formula  space group  method  B_0 [GPa]
Mo5W2Zr  I4/mmm, No. 139  PET-OMat-S (machine-learned potential)  231